Calculated properties

DFT (r2SCAN) predicts that Al$_{\mathrm{La}}$–Y$_{\mathrm{La}}$ in A-type La$_2$O$_3$ (charge 0, C1 but nearly Cs symmetry, atom: the defect's Al, with 4 O as neighbours) has an on-site force constant (stiffest axis, with all other atoms held) of 27.1 eV/Å², an on-site force constant (middle axis, with all other atoms held) of 23.8 eV/Å² and an on-site force constant (softest axis, with all other atoms held) of 20.5 eV/Å². DFT (r2SCAN) gives C$_{\mathrm{O}}$–W$_{\mathrm{Hf}}$ in ordered Hf$_{0.5}$Zr$_{0.5}$O$_2$ [No. 7] (polar orthorhombic phase, Hf and Zr in alternate (001) planes, charge -2, at a 4-fold site of O, C1 symmetry, atom: the defect's C, with 1 W, 2 Zr, 1 Hf and 4 O as neighbours) an on-site force constant (stiffest axis, with all other atoms held) of 35.5 eV/Å², an on-site force constant (middle axis, with all other atoms held) of 17.4 eV/Å² and an on-site force constant (softest axis, with all other atoms held) of 14.2 eV/Å².